DFT results

Calculations on the polar Pca2₁ phase of Hf0.5Zr0.5O2 with 6.25 cat.% La and 6.25 cat.% Ta ((001) epitaxial film, biaxial strain of -2%, alloy modelled by one Hf14Zr14La2Ta2O64 SQS, spatially uniform switching by oxygen transit through the metal planes, via Pbcm) with HSE06 on r2SCAN+rVV10 geometries (remark: not checked against measurements) yield a polarization switching barrier of 144.5 meV per formula unit.